First-principles data

| compound | system | functional | remark | result |
|---|---|---|---|---|
| amorphous In-Ga-Zn oxide (In:Ga:Zn = 1:2:1) | In atom (bonded to 6 O; to 5 O without the defect; 2.70 Å from the defect) at interstitial H (charge -1; as a hydroxyl; nearest metals In at 2.5 Å, Zn at 2.6 Å, In at 2.7 Å, In at 2.7 Å and Zn at 2.8 Å) | r2SCAN meta-GGA | such values missed their lab check, which had only other elements; a learned potential made the glass; it may ionize in a larger cell; metals trap two of the electrons, and in HSE06 such forms are almost never as stable as charge +1; includes a lasting rearrangement of the glass | quadrupole coupling C_Q of ¹¹⁵In 240 MHz; field-gradient asymmetry η 0.82 |
| a-InGaZnO (In:Ga:Zn = 3:1:1) | In atom (bonded to 6 O; 3.93 Å from the defect) at an O vacancy holding one H (charge -1; as H on metal; the missing O was bonded to 2 In and 2 Zn; nearest metals Zn at 1.9 Å, In at 2.2 Å, In at 2.3 Å, Zn at 2.3 Å and Zn at 3.0 Å) | r2SCAN meta-GGA | such values missed their lab check, which had only other elements; a learned potential made the glass; it may ionize in a larger cell; metals trap two of the electrons, and in HSE06 such forms are almost never as stable as charge +1; the sign means little, as η is near 1 | quadrupole coupling C_Q of ¹¹⁵In 141 MHz; field-gradient asymmetry η 0.93 |
| a-InGaZnO (In:Ga:Zn = 2:3:1) | In atom (bonded to 5 O at 2.05 to 2.41 Å), defect-free, quenched sample 5 | HSE06 on r2SCAN geometries | such values missed their lab check, which had only other elements; a learned potential made the glass | quadrupole coupling C_Q of ¹¹⁵In -216 MHz |
| In-Zn-O in the amorphous phase (In:Zn at. ratio 1:1) | In atom (bonded to 6 O; to 5 O without the defect; 2.49 Å from the defect) at interstitial H (charge -1; as a hydroxyl; nearest metals Zn at 2.3 Å, In at 2.5 Å, Zn at 2.5 Å, Zn at 2.7 Å and In at 3.0 Å) | HSE06 on r2SCAN geometries | such values missed their lab check, which had only other elements; a learned potential made the glass; it may ionize in a larger cell; metals trap two of the electrons, and in HSE06 such forms are almost never as stable as charge +1; includes a lasting rearrangement of the glass | quadrupole coupling C_Q of ¹¹⁵In 86 MHz |
| amorphous In2O3 | In atom (bonded to 6 O; 3.04 Å from the defect) at an O vacancy holding one H (charge +1; as H on metal; the missing O was bonded to 4 In; nearest metals In at 2.3 Å, In at 2.4 Å, In at 2.5 Å, In at 2.5 Å and In at 3.0 Å) | LAK on r2SCAN geometries | such values missed their lab check, which had only other elements; a learned potential made the glass; the sign means little, as η is near 1 | quadrupole coupling C_Q of ¹¹⁵In 172 MHz |
| In-Ga-O in the amorphous phase (In:Ga at. ratio 3:1) | In atom (bonded to 5 O; 3.39 Å from the defect) at an O vacancy holding two H (charge 0; as two H on metals; the missing O was bonded to 3 In and 1 Ga; nearest metals Ga at 2.1 Å, In at 2.2 Å, In at 2.2 Å, In at 2.3 Å and In at 3.6 Å) | HSE06 on r2SCAN geometries | such values missed their lab check, which had only other elements; a learned potential made the glass | quadrupole coupling C_Q of ¹¹⁵In -82 MHz |
| amorphous In-Ga-Zn oxide (In:Ga:Zn = 2:1:3) | In atom (bonded to 4 O at 2.08 to 2.12 Å), defect-free, quenched sample 5 | r2SCAN meta-GGA | such values missed their lab check, which had only other elements; a learned potential made the glass | quadrupole coupling C_Q of ¹¹⁵In 193 MHz; field-gradient asymmetry η 0.64 |
| In-Zn-O in the amorphous phase (In:Zn at. ratio 5:1) | In atom (neighbours O at 2.04, 2.10, 2.12, 2.13 and 2.15 Å; nearest metal In at 3.19 Å; 2.6 Å from the defect) at interstitial H (charge +1; as a hydroxyl; nearest metals In at 2.6 Å, In at 2.8 Å, In at 2.9 Å, In at 2.9 Å and In at 3.1 Å) | HSE06 on r2SCAN geometries | such values missed their lab check, which had only other elements; a learned potential made the glass | quadrupole coupling C_Q of ¹¹⁵In -148 MHz; field-gradient asymmetry η 0.88 |